First-principles data

According to MACE-MPA-0 (machine-learned potential), a (001)-oriented surface of IrCo8 (I4/mmm, #139) (t_film = 7.0 Å) has a surface energy of 2.6 J m-2.